Within r2SCAN meta-GGA, neutral hydrogen in an interstitial position (Hᵢ) in WMo₃ (space group Pm-3n) (W-rich case, periodic cell with 32 atoms) is found to have a formation energy of 0.3 eV.
A neutral silicon-on-nickel antisite defect (Si_Ni) (next to 8 Ni and 2 Si) in YNi₁₁Si (space group C2/m) (26-atom supercell, referenced to the pure elements) was studied in PET-OMat-S (machine-learned potential), where its formation energy equals -1.0 eV.